Simulation summary

## FeLa3S7Si (P63)
r2SCAN meta-GGA results
n(S 3p) per atom summed over filled states: 4.7
normalized first moment of the occupied S 3p projected density of states about the VBM: -4.07 eV